HSE06 ΔSCF on r2SCAN geometries gives an In atom (neighbours O at 2.06, 2.09, 2.09, 2.14 and 2.29 Å; nearest metal Ga at 2.94 Å; 2.35 Å from the defect) at an O vacancy (charge +2; the missing O was bonded to 3 In; nearest metals In at 2.3 Å, In at 2.5 Å, In at 2.7 Å, Ga at 3.2 Å and Ga at 3.6 Å) in low-density a-InGaZnO4 (ρ = 4.75 g/cm³) (remark: not checked against measurements; a learned potential made the glass; without the cell's charged background, about 0.2 eV higher per unit of positive charge) an In 3d binding energy relative to the average for indium in the defect-free film of 0.55 eV.